At the HSE06 on r²SCAN geometries level, a Zn atom (bonded to 4 O at 1.91 to 2.02 Å) in amorphous indium-zinc oxide (1:3 In:Zn) (melt-quench model no. 7, without defects) (remark: such values missed their lab check; a learned potential made the glass) shows a ⁶⁷Zn quadrupolar coupling constant C_Q of -15.2 MHz.

According to HSE06//r²SCAN+rVV10, the reaction O(surface) + 1/2 S2(g) → S(surface) + 1/2 O2(g) on initially bare α-quartz SiO2(0001), closed by siloxane bridges, after replacing 1.4 O per nm² by S (surface unit cell of 1.44 nm²) (remark: not checked against measurements) has a mean ΔE_rxn from zero up to this coverage of 3.33 eV.